Crystal, Symmetry, Case, Method, Remark, Result
diamond cubic Si, Fd-3m, "S on Si's site next to interstitial Ni, charge +1, spin 1/2, about C1 symmetry, nucleus: Si with 4 Si at 2.34 to 2.35 Å, 5.23 Å from the atom with the most spin", r²SCAN on HSE06 geometries, -, net spin on the atom (in its Voronoi cell) 0.017 electrons
ordered Hf0.5Zr0.5O2, "Pc, #7", "aluminum–tungsten complex (Al_Hf–W_Hf), polar orthorhombic phase, Hf and Zr in alternate (001) planes, charge 0, spin 1/2, about C1 symmetry, nucleus: Zr with 7 O at 2.01 to 2.35 Å, 3.46 Å from the atom with the most spin", HSE, -, net spin on the atom (in its Voronoi cell) 0.003 electrons; net s spin on the atom (in its PAW sphere) 0.002 electrons; net d spin on the atom (in its PAW sphere) 0.002 electrons
diamond-cubic Ge, "Fd-3m, #227", "substitutional manganese dopant, at the measured lattice, charge -2, spin 5/2, about Td symmetry, nucleus: Ge with 4 Ge at 2.44 to 2.45 Å, 8.0 Å from the atom with the most spin, mean of 12 alike", HSE, -, net spin on the atom (in its Voronoi cell) 0.004 electrons; net p spin on the atom (in its PAW sphere) 0.002 electrons
beta-CSi, -, "platinum-on-silicon substitution, 3C polytype, charge +1, spin 1/2, about C1 symmetry, nucleus: Si with 4 C at 1.88 Å, 3.15 Å from the atom with the most spin", r²SCAN on HSE06 geometries, -, net spin on the atom (in its Voronoi cell) 0.017 electrons
wurtzite GaN, -, "lead-on-gallium substitution, charge 0, spin 1/2, about C3v symmetry, nucleus: Ga with 4 N at 1.92 to 1.96 Å, 3.96 Å from the atom with the most spin, mean of 6 alike", PBEsol on HSE06 geometries, -, net spin on the atom (in its Voronoi cell) 0.002 electrons
zinc-blende SiGe, F-43m, "Se on Si's site, an ordered alloy, charge +1, spin 1/2, about Td symmetry, nucleus: Si with 4 Ge at 2.40 Å, 5.92 Å from the atom with the most spin, mean of 12 alike", r²SCAN on HSE06 geometries, -, net spin on the atom (in its Voronoi cell) 0.009 electrons
hafnon (HfO4Si), -, "phosphorus–vacancy complex (P_Si–V_O), charge 0, spin 1/2, about Cs symmetry, nucleus: Hf with 7 O at 2.11 to 2.26 Å, with the most spin", DD-PBE0 on HSE06 geometries, this charge is never the stable one, net spin on the atom (in its Voronoi cell) 0.358 electrons
cubic diamond (C), -, "tin–vacancy complex (Sn_C–V_C), charge 0, spin 1, about D3d symmetry, nucleus: Sn with 6 C at 2.09 Å, part of the defect, 2.09 Å from the atom with the most spin", HSE, -, net spin on the atom (in its Voronoi cell) -0.004 electrons; net s spin on the atom (in its PAW sphere) -0.042 electrons; net p spin on the atom (in its PAW sphere) -0.092 electrons; net d spin on the atom (in its PAW sphere) 0.238 electrons; net f spin on the atom (in its PAW sphere) 0.009 electrons
monoclinic HfO2, "P21/c, #14", "strontium–tantalum complex (Sr_Hf–Ta_Hf), charge 0, spin 1/2, about C1 symmetry, nucleus: Hf with 7 O at 1.97 to 2.41 Å, 2.09 Å from the atom with the most spin", HSE, -, net spin on the atom (in its Voronoi cell) -0.013 electrons; net s spin on the atom (in its PAW sphere) -0.001 electrons; net p spin on the atom (in its PAW sphere) -0.001 electrons; net d spin on the atom (in its PAW sphere) -0.013 electrons
zinc-blende GaAs, F-43m, "Na on Ga's site, charge -1, spin 1/2, about C3v symmetry, nucleus: As with 3 Ga at 2.44 Å and 1 Na at 2.68 Å, with the most spin", HSE, -, net spin on the atom (in its Voronoi cell) 0.556 electrons; net s spin on the atom (in its PAW sphere) 0.009 electrons; net p spin on the atom (in its PAW sphere) 0.297 electrons
monoclinic O2Zr, -, "niobium-on-zirconium substitution, charge 0, spin 1/2, about C1 symmetry, nucleus: Zr with 7 O at 2.05 to 2.28 Å, 3.43 Å from the atom with the most spin", r²SCAN on HSE06 geometries, -, net spin on the atom (in its Voronoi cell) 0.011 electrons
zinc-blende GaP, -, "vacancy–hydrogen complex (V_Ga–H_i), charge -1, spin 1/2, about Cs symmetry, nucleus: Ga with 4 P at 2.35 to 2.38 Å, 2.35 Å from the atom with the most spin, mean of 2 alike", HSE, -, net spin on the atom (in its Voronoi cell) 0.012 electrons; net s spin on the atom (in its PAW sphere) -0.003 electrons; net d spin on the atom (in its PAW sphere) 0.011 electrons
beta-N4Si3, "P63/m, #176", "osmium-on-silicon substitution, charge -1, spin 1/2, about Cs symmetry, nucleus: Si with 4 N at 1.67 to 1.73 Å, 3.15 Å from the atom with the most spin", r²SCAN on HSE06 geometries, -, net spin on the atom (in its Voronoi cell) 0.006 electrons
wurtzite AlN, P63mc, "C on N's site next to Si on Al's site, charge +1, spin 1/2, about Cs symmetry, nucleus: Si with 3 N at 1.78 Å and 1 C at 1.82 Å, part of the defect, 1.82 Å from the atom with the most spin", DD-PBE0 on HSE06 geometries, -, net spin on the atom (in its Voronoi cell) 0.005 electrons
hexagonal La2O3, "P-3m1, #164", "aluminum–oxygen complex (Al_La–O_i), charge +1, spin 1/2, about C1 symmetry, nucleus: La with 8 O at 2.31 to 2.97 Å, 2.97 Å from the atom with the most spin", r²SCAN on HSE06 geometries, -, net spin on the atom (in its Voronoi cell) -0.002 electrons
C-type O3Y2, -, "aluminum–aluminum complex (Al_Y–Al_Y), charge +1, spin 1/2, on the Y site with 6 O at a mean 2.28 Å and the Y site with 6 O at a mean 2.28 Å, about C1 symmetry, nucleus: Y with 6 O at 2.24 to 2.34 Å, 3.83 Å from the atom with the most spin", DD-PBE0 on HSE06 geometries, "a lower, rearranged state exists", net spin on the atom (in its Voronoi cell) -0.001 electrons